DFT results

| Compound | Symmetry | Theory | Magnetisation [T] |
|---|---|---|---|
| orthorhombic C6H4CuN4O2 | No. 19 | r2SCAN+rVV10 | 0.064 |